According to PBE+U, F2 Mn1 O3 Re1 (Cmcm, no. 63) has a lattice constant a of 3.746 Å, a lattice constant b of 10.37 Å and a lattice constant c of 9.945 Å. At the DFT-PBE level, Ge4 Mo2 Si4 Ta1 W1 (Imm2, no. 44) (external pressure of 20 GPa) shows a lattice constant a of 4.517 Å, a lattice constant b of 9.037 Å, a lattice constant c of 7.935 Å, a density of 9.838 g/cm³, a mean distance to the nearest neighbour of 2.597 Å and a shortest distance from Ge to its first shell of neighbours of 2.597 Å. According to DFT-r2SCAN, Mo1 O12 W3 (I4mm, no. 107) (+0.8% axial strain in the [001] direction) has a lattice constant a of 7.501 Å, a lattice constant c of 8.027 Å, a density of 6.172 g/cm³, a mean distance to the nearest neighbour of 1.818 Å, a shortest distance from Mo to its first shell of neighbours of 1.719 Å and a longest distance from Mo to its first shell of neighbours of 1.894 Å. According to DFT-PBEsol, Cd2 Se2 Sn1 Te1 (P3m1, no. 156) (external pressure of 3 GPa) has a lattice constant a of 4.092 Å, a lattice constant c of 9.927 Å, a density of 7.256 g/cm³, a mean distance to the nearest neighbour of 2.844 Å, a shortest distance from Se to its first shell of neighbours of 2.797 Å and a longest distance from Se to its first shell of neighbours of 2.913 Å. At the DFT-PBE level, Hf1 P1 Sb1 W1 (Imm2, no. 44) (under biaxial strain of -2.4% in the (001) plane) shows a lattice constant a of 3.342 Å, a lattice constant b of 3.566 Å, a lattice constant c of 12.40 Å, a density of 11.57 g/cm³, a mean distance to the nearest neighbour of 2.559 Å and a shortest distance from Sb to its first shell of neighbours of 2.738 Å. According to DFT-PBEsol, As1 Ga1 Ti6 (P-6m2, no. 187) (under biaxial strain of -1% in the (0001) plane) has a lattice constant a of 5.551 Å, a lattice constant c of 4.591 Å, a density of 5.854 g/cm³, a mean distance to the nearest neighbour of 2.743 Å, a shortest distance from Ga to its first shell of neighbours of 2.776 Å and a longest distance from Ga to its first shell of neighbours of 2.790 Å. According to DFT-PBE, Ga2 N1 P1 (P3m1, no. 156) (+1.5% axial strain in the [11-20] direction) has a lattice constant a of 3.559 Å, a density of 4.716 g/cm³, a mean distance to the nearest neighbour of 2.098 Å, a shortest distance from N to its first shell of neighbours of 1.962 Å, a longest distance from N to its first shell of neighbours of 2.147 Å and a mean transverse strain of -0.355 %. At the DFT-PBE level, Ba2 O6 Sn1 Ti1 (P4/mmm, no. 123) (under biaxial strain of +4.5% in the (001) plane) shows a lattice constant a of 4.305 Å, a lattice constant c of 7.983 Å, a density of 6.031 g/cm³, a mean distance to the nearest neighbour of 2.222 Å, a shortest distance from Ba to its first shell of neighbours of 2.893 Å and a longest distance from Ba to its first shell of neighbours of 3.044 Å. According to DFT-PBE, Nb1 O4 V1 (P2<sub>1</sub>, no. 4) (NM calculation) has a lattice constant a of 5.569 Å, a lattice constant b of 4.776 Å, a lattice constant c of 5.574 Å, a density of 5.241 g/cm³ and a mean distance to the nearest neighbour of 1.974 Å. According to DFT-PBEsol, CuInSn (Amm2) has a lattice constant a of 2.940 Å, a lattice constant b of 3.349 Å, a lattice constant c of 12.33 Å, a density of 8.125 g/cm³ and a mean distance to the nearest neighbour of 2.818 Å. According to PBE+D3(BJ), Mo1 Nb1 S2 Se2 (P3m1, no. 156) (under biaxial strain of +0.8% in the (0001) plane) has a lattice constant a of 3.313 Å, a lattice constant c of 12.27 Å, a density of 5.850 g/cm³, a mean distance to the nearest neighbour of 2.481 Å, a shortest distance from Se to its first shell of neighbours of 2.544 Å and a longest distance from Se to its first shell of neighbours of 2.589 Å. According to DFT-r2SCAN, Ge1 O8 Si1 Sn2 (I-4, no. 82) has a lattice constant a of 4.746 Å, a lattice constant c of 10.74 Å, a density of 6.402 g/cm³ and a mean distance to the nearest neighbour of 1.778 Å. At the DFT-PBEsol level, LiNbO3 (C2/m) (+0.5% uniaxial strain along [010]) shows a lattice constant a of 5.018 Å, a lattice constant b of 9.678 Å, a lattice constant c of 5.049 Å, a density of 4.085 g/cm³, a mean distance to the nearest neighbour of 1.965 Å and a shortest distance from Li to its first shell of neighbours of 2.034 Å. As measured, unstrained LiNbO3 (point group 3m, R3c) has a density of 4.7 g/cm³ (single crystal). At the DFT-PBEsol level, TiHfCN (P4/mmm) (-0.8% uniaxial strain along [001]) shows a lattice constant a of 3.156 Å, a lattice constant c of 4.335 Å, a density of 9.705 g/cm³, a mean distance to the nearest neighbour of 2.167 Å, a shortest distance from Hf to its first shell of neighbours of 2.167 Å and a longest distance from Hf to its first shell of neighbours of 2.232 Å. At the DFT-PBEsol level, Pr2O3 (P-3m1) (-1.5% uniaxial strain along [1-100]) shows a lattice constant a of 3.745 Å, a lattice constant c of 5.884 Å, a density of 7.572 g/cm³, a mean distance to the nearest neighbour of 2.326 Å, a shortest distance from Pr to its first shell of neighbours of 2.270 Å and a longest distance from Pr to its first shell of neighbours of 2.630 Å. When unstrained Pr2O3 (hexagonal, P-3m1) is measured, the density is 6.9 g/cm³ (298 K). When unstrained Pr2O3 (trigonal, P-3m1) is measured, a = 3.859, c = 6.008 Å. At the DFT-PBE level, white tin (elemental tin) (under biaxial strain of -1% in the (001) plane) shows a lattice constant a of 5.872 Å, a lattice constant c of 3.247 Å, a density of 7.042 g/cm³, a mean distance to the nearest neighbour of 3.046 Å, a shortest distance from Sn to its first shell of neighbours of 3.046 Å and a longest distance from Sn to its first shell of neighbours of 3.247 Å. When unstrained Sn (white tin, I41/amd) is measured, the density is 7.3 g/cm³ (293 K). When unstrained Sn (β, I41/amd) is measured, a = 5.831, c = 3.182 Å. At the DFT-PBE level, Co4 Nb1 Ta1 (F-43m, no. 216) shows a lattice constant a of 6.720 Å, a density of 11.16 g/cm³, a mean distance to the nearest neighbour of 2.510 Å, a shortest distance from Ta to its first shell of neighbours of 2.785 Å and a longest distance from Ta to its first shell of neighbours of 2.910 Å. According to DFT-r2SCAN, GeBiSbTe4 (C2/m) (+0.5% biaxial strain in the (010) plane) has a lattice constant a of 26.86 Å, a lattice constant b of 4.287 Å, a lattice constant c of 7.563 Å, a density of 7.006 g/cm³, a mean distance to the nearest neighbour of 2.999 Å and a shortest distance from Ge to its first shell of neighbours of 2.954 Å. At the DFT-PBEsol level, Hf2TiN3 (P-3m1) (-3% biaxial strain in the (0001) plane) shows a lattice constant a of 3.035 Å, a lattice constant c of 7.789 Å, a density of 11.94 g/cm³, a mean distance to the nearest neighbour of 2.167 Å, a shortest distance from Hf to its first shell of neighbours of 2.200 Å and a longest distance from Hf to its first shell of neighbours of 2.216 Å. According to DFT-r2SCAN, B2 IrAl (Pm-3m) (at 6 GPa) has a lattice constant a of 2.972 Å, a density of 13.87 g/cm³, a mean distance to the nearest neighbour of 2.573 Å, a shortest distance from Al to its first shell of neighbours of 2.573 Å, a longest distance from Al to its first shell of neighbours of 2.573 Å and a change in volume of -2.223 %. In the lab, IrAl (B2, Pm-3m) at ambient pressure shows a = 2.985 Å. In the lab, IrAl (Pm-3m) at ambient pressure shows a density of 13.709 g/cm³ (X-ray). According to DFT-PBEsol, Hf1 O8 Ti3 (C222, no. 21) (under biaxial strain of +3% in the (100) plane) has a lattice constant a of 5.227 Å, a lattice constant b of 10.15 Å, a lattice constant c of 5.582 Å, a density of 5.049 g/cm³, a mean distance to the nearest neighbour of 1.948 Å and a shortest distance from O to its first shell of neighbours of 1.920 Å. According to DFT-PBEsol, Ba2SrZr2Nb2O12 (R-3m) has a lattice constant a of 5.791 Å, a lattice constant c of 27.95 Å, a density of 5.662 g/cm³ and a mean distance to the nearest neighbour of 2.146 Å. According to DFT (LDA), As3 Ga5 In1 Sb3 (P3m1, no. 156) has a lattice constant a of 4.165 Å, a lattice constant c of 20.63 Å, a density of 5.643 g/cm³ and a mean distance to the nearest neighbour of 2.517 Å. According to DFT-PBE, Ta7NbC8 (C2/m) (+2% biaxial strain in the (001) plane) has a lattice constant a of 21.19 Å, a lattice constant b of 3.226 Å, a lattice constant c of 5.416 Å, a density of 13.12 g/cm³, a mean distance to the nearest neighbour of 2.243 Å and a shortest distance from Nb to its first shell of neighbours of 2.261 Å. At the DFT-PBEsol level, B1 Ga1 In1 P3 (P3m1, no. 156) shows a lattice constant a of 3.725 Å, a lattice constant c of 9.371 Å, a density of 4.250 g/cm³ and a mean distance to the nearest neighbour of 2.196 Å. According to DFT-PBE, As1 Cd1 Ge1 N1 (P3m1, no. 156) has a lattice constant a of 3.802 Å, a lattice constant c of 6.421 Å, a density of 5.661 g/cm³, a mean distance to the nearest neighbour of 2.115 Å, a shortest distance from Cd to its first shell of neighbours of 2.286 Å and a longest distance from Cd to its first shell of neighbours of 2.286 Å. At the DFT-PBE level, Ge1 Sc2 Se1 Te3 (Imm2, no. 44) (under biaxial strain of -2.4% in the (001) plane) shows a lattice constant a of 5.672 Å, a lattice constant b of 5.749 Å, a lattice constant c of 11.68 Å, a density of 5.441 g/cm³, a mean distance to the nearest neighbour of 2.757 Å and a shortest distance from Se to its first shell of neighbours of 2.549 Å. At the rVV10 level, 2H-tungsten(IV) telluride (+1.5% axial strain in the [1-100] direction) shows a lattice constant a of 3.635 Å, a lattice constant c of 14.21 Å, a density of 9.046 g/cm³, a mean distance to the nearest neighbour of 2.769 Å, a shortest distance from Te to its first shell of neighbours of 2.769 Å and a longest distance from Te to its first shell of neighbours of 2.780 Å. As measured, unstrained WTe2 (orthorhombic, Pmn21) has a density of 9.43 g/cm³ (298 K). At the DFT-PBEsol level, La2MnHfO6 (P4/mmm) shows a lattice constant a of 3.999 Å, a lattice constant c of 7.896 Å, a density of 7.987 g/cm³, a mean distance to the nearest neighbour of 2.099 Å, a shortest distance from Hf to its first shell of neighbours of 1.999 Å and a longest distance from Hf to its first shell of neighbours of 2.040 Å. At the DFT-PBE level, Ca2 Cr1 O4 (I4/mmm, no. 139) (under biaxial strain of +3% in the (001) plane) shows a lattice constant a of 3.826 Å, a lattice constant c of 11.81 Å, a density of 3.768 g/cm³, a mean distance to the nearest neighbour of 2.018 Å, a shortest distance from Ca to its first shell of neighbours of 2.252 Å and a longest distance from Ca to its first shell of neighbours of 2.252 Å. At the DFT-PBEsol level, titanium orthosilicate (TiSiO<sub>4</sub>) (F-43m, no. 216) shows a lattice constant a of 7.908 Å, a density of 1.880 g/cm³, a mean distance to the nearest neighbour of 1.655 Å, a shortest distance from Ti to its first shell of neighbours of 1.797 Å and a longest distance from Ti to its first shell of neighbours of 1.797 Å. At the DFT-PBEsol level, Be1 Mn1 N2 (P6<sub>3</sub>/mmc, no. 194) shows a lattice constant a of 2.641 Å, a lattice constant c of 9.307 Å, a density of 5.433 g/cm³ and a mean distance to the nearest neighbour of 1.905 Å.